karrooite (MgTi2O5) (space group Cmcm), (001) surface, 10.1 Å film by RPBE (remark: doubtful: it includes the strain energy of another functional's geometry) => surface energy σ 0.9 J m⁻²
Mg2BaP2 (space group P-3m1), (11-20) face, 6.6 Å thick layer by PBE+D4 (remark: doubtful: it includes the strain energy of another functional's geometry) => surface energy σ 0.9 J m⁻²
SnCdS2 (space group P4/mmm), (110) face, 8.4 Å thick layer by PBEsol => surface energy σ 0.3 J m⁻²
PtK2S2 (space group Immm), (010) face, 10.3 Å thick layer by PET-OMat-S (machine-learned potential) => surface energy σ 0.5 J m⁻²
InSn (space group C2/m), (010) face, 11.8 Å thick layer by PBEsol => surface energy σ 0.4 J m⁻²
TaNaO3 (space group Cmcm), (100) face, 3.6 Å thick layer by PBEsol (remark: doubtful: it includes the strain energy of another functional's geometry) => surface energy σ 0.4 J m⁻²
BiLiO3 (space group R-3c), (11-20) face, 8.2 Å thick layer by SevenNet-0+D3(BJ) (machine-learned potential) => surface energy σ 1.3 J m⁻²
PbMg (space group Pmma), (100) face, 13.3 Å thick layer by PBE (remark: doubtful: it includes the strain energy of another functional's geometry) => surface energy σ 0.4 J m⁻²
MoNaO2 (space group R-3m), (11-20) face, 4.2 Å thick layer by PET-OMAD-S (machine-learned potential) => surface energy σ 1.2 J m⁻²
FeNiRbAs2 (space group I-4m2), (100) face, 5.7 Å thick layer by PBE (remark: doubtful) => surface energy σ 0.9 J m⁻²
CrTiC2 (space group R-3m), (11-20) face, 4.4 Å thick layer by PBE (remark: doubtful: it includes the strain energy of another functional's geometry) => surface energy σ 2.9 J m⁻²
Pd2EuSi2 (space group I4/mmm), (100) face, 4.2 Å thick layer by MACE-MPA-0 (machine-learned potential) => surface energy σ 1.0 J m⁻²
SnMn3 (space group P63/mmc), (0001) face, 6.4 Å thick layer by PBE (remark: doubtful: it includes the strain energy of another functional's geometry) => surface energy σ 1.6 J m⁻²
GaAgSeTe (space group P3m1), (11-20) face, 3.8 Å thick layer by PBEsol (remark: doubtful: the cells may differ in a second way, such as a distortion that only some of them made, so their differences needn't come from the stated change) => surface energy σ -0.1 J m⁻²
PdHfSi (space group Pnma), (001) face, 3.8 Å thick layer by PBEsol => surface energy σ 2.4 J m⁻²
ordered In0.5Ga0.5 (space group Pm-3m), (110) face, 15.0 Å thick layer by PBE (remark: doubtful: it includes the strain energy of another functional's geometry) => surface energy σ 0.3 J m⁻²